Simulation summary

| crystal | case | method | remark | stretched I-H bond length in the TS geometry (bond breaking) [Å] | ν_imag of the transition state (magnitude, slab frozen) [cm⁻¹] | net Bader charge of the adsorbate at the transition state [e] | zero-point energy contribution to the forward activation barrier [eV] |
|---|---|---|---|---|---|---|---|
| dissociation of adsorbed HI into adsorbed H and I on the Si-terminated (112) surface of tetragonal WSi2 precovered with 6.4 I per nm² | periodic surface cell of 1.24 square nanometres | rev-vdW-DF2 | the surface itself rearranges | 1.83 | 322 | -0.21 | -0.08 |